First-principles data

terbium iron silicide TbFe₂Si₂ (space group I4/mmm), Ge_Si defect, substitution level 1/10 | PBEsol (remark: not the ground state) | cell length a 3.911 angstrom | lattice parameter c 9.437 angstrom | average nearest-neighbor distance at the 5-coordinate dopant site 2.346 angstrom | relative variation of the volume per atom 0.710 %
LaIrGa3 (space group I4mm), (100) surface, 4.3 Å film | BLYP (remark: doubtful: it includes the strain energy of another functional's geometry) | surface energy per unit area 0.8 J m⁻²
barium hafnium oxide Ba₂HfO₄ (space group I4/mmm) | HSE06 (remark: doubtful: two programs disagree under PBEsol) | volume per atom 17 Å³/atom
Ti-W-Ru compound Ti₃WRu₂, film with its surfaces parallel to the (110) planes, ≈9-Å-thick layer | vdW-DF-cx | average DOS within approximately ±0.2 eV of the Fermi level 1.021 states/eV per atom
PtIn2 (space group Fm-3m), Sb substituting for Pt, 1 in 8 | OFR2 | average DOS within approximately ±0.4 eV of the Fermi level 0.348 states/eV per atom
VCl3 (space group P-31m), neutral V vacancy, 24-atom cell | MS1 | total spin moment m_s of the cell 7 μB | largest atomic spin magnetic moment 1.671 μB
C15 TaV2 (space group Fd-3m), Sb substituting for V, 1 in 16 | MS-B86bl (remark: doubtful: it includes the strain energy of another functional's geometry) | energy of substitution -0.6 eV
ordered Cd₀.₁₂₅Zn₀.₈₇₅S₀.₇₅Se₀.₂₅ (space group P3m1) | r2SCAN+D4 | calculated widest DOS gap near the Fermi level E_F 1.933 eV | calculated gap between the highest occupied and lowest unoccupied levels 1.933 eV
ordered In₀.₅Ga₀.₅P₀.₅As₀.₅ (space group P222₁) | PBEsol | bulk elastic modulus 68 GPa
RbHI₂ (space group I4/mcm) | HSE06 | E_f -0.9 eV/atom
B5N3As2 (space group Cm), Si substituting for As (site 1 of 2), 1 in 6 | PBEsol | energy of substitution -0.8 eV
PdAl2 (space group Pnma), Ge substituting for Al (10-fold site), 1 in 16 | r2SCAN | energy of substitution 1.1 eV
Sc-Co-Al-Sn compound Sc₃CoAl₃Sn₂ (space group P6̄2m), (101̄0) facet, 12.0-Å-thick slab | vdW-DF3-opt1 (remark: doubtful: it includes the strain energy of another functional's geometry) | surface energy per unit area 1.2 J m⁻²
CsVMo2O8 (space group P-3m1), (10-10) surface, 4.9 Å film | HSE06 | E_vac − E_CBM 4.0 eV
IrGe (space group Pnma), (100) surface, 5.6 Å film | LDA (remark: doubtful: it includes the strain energy of another functional's geometry) | surface energy per unit area 2.5 J m⁻²
La6IrTe2 (space group P-62m) | vdW-DF2 | E_f -0.9 eV/atom
Ti3AlO (space group Cmcm), (110) surface, 5.8 Å film | r2SCAN | E_vac − E_F 3.6 eV
Hf3ZrS8 (space group R-3m) | rev-vdW-DF2 | volume per atom 23 Å³/atom
TiTaCo2Al4 (space group P4mm), Hf substituting for Ta, 1 in 4 | r2SCAN | cell length a 3.851 angstrom | lattice parameter c 7.838 angstrom | average nearest-neighbor distance at the 12-coordinate dopant site 2.786 angstrom | relative variation of the volume per atom 0.990 %
BaSi₄O₉ (space group P6̄c2), Br_O defect (2-fold site), substitution level 1/18 | PBEsol+D3(BJ) (remark: doubtful: it includes the strain energy of another functional's geometry) | energy of substitution 6.7 eV
Sc2Ge2Se5 (space group Cm), (010) surface, 5.5 Å film | PBEsol | calculated minimum vertical band gap 1.554 eV
Pb₂SnSTe₂(112̄0) surface (space group P3m1), 4.4-Å-thick slab | HSE06 | E_vac − E_VBM 5.1 eV
U-Co compound UCo₃ (space group C2/m), Fe_Co defect (site 1 of 3), substitution level 1/27 | PBEsol | energy of substitution 0.2 eV
Zr2Co2Sn (space group P4/mbm) | HSEsol | average DOS within approximately ±0.2 eV of the Fermi level 0.335 states/eV per atom
Rh-Pt-Ni-Ga compound RhPtNiGa (space group F4̄3m), (110) facet, 6.3-Å-thick slab | HSE06 (remark: doubtful) | E_vac − E_F 4.6 eV
6H-BaFeO₃ (space group P6₃/mmc) | MS-PBEl (remark: doubtful: it includes the strain energy of another functional's geometry) | E_f -2.0 eV/atom
La-Pd-Ag compound La₃Pd₂Ag (space group R3̄c) | PBEsol | softest optical mode frequency at q = 0 (negative if unstable) 45.21 cm^-1
V-Ir-Zn compound VIr₂Zn (space group P4/mmm) | OFR2 | average DOS within approximately ±0.2 eV of the Fermi level 0.754 states/eV per atom | average v_F 4.862 10⁵ m/s
Zr-Cu-Al compound Zr₅Cu₂Al (space group C2/m) | vdW-DF3-opt2 | average DOS within approximately ±0.4 eV of the Fermi level 0.878 states/eV per atom
SnSi3CGe3 (space group Pm) | r2SCAN | average DOS within approximately ±0.4 eV of the Fermi level 0.062 states/eV per atom
calcium lanthanum telluride CaLa₃Te₄ (space group Cmmm) | r2SCAN | average DOS within approximately ±0.4 eV of the Fermi level 0.602 states/eV per atom
W-Ag compound W₅Ag₃ (space group Immm) | PBEsol | bulk elastic modulus 238 GPa